DFT results

1. VRhSn (space group F-43m, no. 216): r2SCAN meta-GGA energy offset between the first and second valence bands 0.00 eV
2. Gd3Ni8Al (space group P6_3/mmc, no. 194): r2SCAN meta-GGA PDOS(E_F) of gadolinium 5d orbitals per eV per atom of Gd 0.39, PDOS(E_F) of gadolinium 4f orbitals per eV per atom of Gd 0.020, PDOS(E_F) of nickel 3d orbitals per eV per atom of Ni 0.84, PDOS(E_F) of aluminum 3p orbitals per eV per atom of Al 0.33
3. Li4CdO3 (space group R-3m): r2SCAN meta-GGA Cd 4d electron count per atom (filled states) 10, occupied Cd 4d band centre relative to the VBM -6.48 eV, O 2p electron count per atom (filled states) 5.4, occupied O 2p band centre relative to the VBM -1.44 eV
4. BiCdO2At (space group P2_1/m, no. 11): r2SCAN+rVV10 avg. Bader charge (Bi) 1.78 e, avg. Bader charge (Cd) 1.18 e, avg. Bader charge (O) -1.23 e, avg. Bader charge (At) -0.50 e
5. BaSrO2 (space group R-3m): GW (G₀W₀@r2SCAN) computed E_g^dir 4.63 eV, QP weight at the VBM 0.75, Z_CBM 0.84, computed band gap including spin-orbit coupling 4.58 eV, computed smallest direct gap including spin–orbit coupling (SOC) 4.58 eV
6. LaCu7Zn5 (space group Imm2, no. 44): r2SCAN meta-GGA avg. Bader charge (La) 1.49 e, avg. Bader charge (Cu) -0.18 e, avg. Bader charge (Zn) -0.05 e
7. AgCoF4 (space group Cmmm): r2SCAN+U electric field gradient V_zz at Ag 5.18 ×10²¹ V/m², η of the EFG at Ag 0.03, electric field gradient V_zz at Co 11.9 ×10²¹ V/m², η of the EFG at Co 0.09, abs(C_Q) for Co 121 MHz, position of the highest-frequency peak in the cobalt NQR spectrum 25.8 MHz
8. Sc4AuZn3 (space group P4/mmm): r2SCAN meta-GGA real part of the dielectric constant at a wavelength of 633 nm -0.04, imaginary part of the dielectric function at 633 nm 14
9. SrSn2Se3 (space group Pmc21): HSE06 hybrid DFT computed E_g^dir 0.69 eV, computed band gap including spin-orbit coupling 0.67 eV, computed smallest direct gap including spin–orbit coupling (SOC) 0.67 eV
10. Pd5Ga (space group C2/m, no. 12): r2SCAN meta-GGA real part of the dielectric constant at a wavelength of 633 nm -9.5, imaginary part of the dielectric function at 633 nm 19
11. sodium octafluoroprotactinate(V) (Na3PaF8) (space group Pm-3m, no. 221): r2SCAN meta-GGA shortest Pa–F bond length 2.21 Å, shortest Na–F bond length 2.40 Å
12. Ag2MgBr4 (space group I-42m, no. 121): r2SCAN+rVV10 shifted to the HSE06 gap direct optical absorption onset E_onset at 1 μm⁻¹ 3.52 eV, computed onset energy in excess of the band gap E_g 0.03 eV, direct optical absorption onset E_onset at 10 μm⁻¹ 5.18 eV, direct absorption coefficient at 589 nm 0.00 per μm, ideal solar cell efficiency η (thickness L = 0.5 μm, direct absorption) 1.1 %